| compound | system | method | remark | stable charge state across the 4H-SiC band gap [e] |
|---|---|---|---|---|
| regular C-C bond near the interface of SiO2 with the (0001) and (000-1) faces of 4H-SiC (model 4) | depth 1.1 Å in the 4H-SiC, SiO2 on Si-face (0001), interface 1 | HSE06 | one site in one model; shallow levels aren't counted | 0.00 |